DFT results

1. ScNbO4 (No. 65), -1.2% isotropic strain within the (010) plane: PBE electron effective mass 0.87 m_e
2. double perovskite Ca2TiSiO6, +1.5% isotropic strain within the (001) plane: r2SCAN electron effective mass 1.15 m_e
3. CdMg4O5 (No. 119), -0.8% isotropic strain within the (001) plane: PBEsol electron effective mass 0.34 m_e
4. HfGeSi4N8 (No. 160): optB88-vdW electron effective mass 0.35 m_e
5. KSn2Cl5 (No. 140): PBEsol (remark: doubtful) electron effective mass 0.47 m_e
6. WMo3S8 (No. 44), +1.6% isotropic strain within the (010) plane: TPSS electron effective mass 0.63 m_e
7. cubic In2Ge2O7, -0.5% isotropic strain within the (110) plane: r2SCAN electron effective mass 0.23 m_e
8. TaNbAs2O10 (No. 6), with the lattice vectors of TaNbV2O10: mBJ electron effective mass 0.48 m_e
9. Al3AsSb2 (No. 119): optB88-vdW electron effective mass 0.12 m_e
10. ScTaO4 (No. 65): PBE (remark: doubtful) electron effective mass 0.87 m_e
11. CdF2, free-standing 2D crystal: PW91 electron effective mass 0.56 m_e
12. Ga3Al2Sb5 (No. 119): LAK electron effective mass 0.06 m_e
13. TiC3O8 (No. 12): LAK (remark: doubtful) electron effective mass 0.85 m_e
14. NaLiB2F8 (No. 38), -1% isotropic strain within the (010) plane: PBEsol electron effective mass 0.67 m_e
15. Mo2S3Se (P3m1), -3% uniaxial strain along [0001]: GFN1-xTB (tight binding) (remark: doubtful: it relaxed to a cell whose proportions differ from the given one's by over 8%) electron effective mass 0.80 m_e
16. Al3As2Sb (P3m1): SCAN electron effective mass 0.33 m_e